Within HSE06 hybrid DFT, the (100) surface plane of Ag₂NiO₂Se₂Sr₂ in I4/mmm (5.9 Å film) is found to have an ionization energy of 3.88 eV.
Within GAM, the (110) surface plane of Ru₅V₄Zr in P4/mmm (4.2 Å film) (remark: doubtful: it includes the strain energy of another functional's geometry) is found to have a surface energy of 2.61 J/m2.
Within EV93, a 2D form of Br₂Mn in P6₃mc (3 layers) is found to have a largest spin moment on one atom of 4.466 μB.
Cd₂S₃SeZn₂ in Cm was studied in vdW-DF-cx, where its hole mass (harmonic mean over directions) equals 0.354 m_e.